At the B3LYP-D4/C-PCM level, the second transition state in the aqueous cleavage of the Si-Si bond of Si(OH)3-SiH2PH2 (a cluster model of phosphorus-doped silicon) by HF (3 further explicit waters, etchant at 1 mol/L, associative path; at this point: Si-Si breaks) shows a Si-Si distance (bond to the leaving group) of 3.065 Å and a magnitude of the imaginary frequency of 110 cm-1.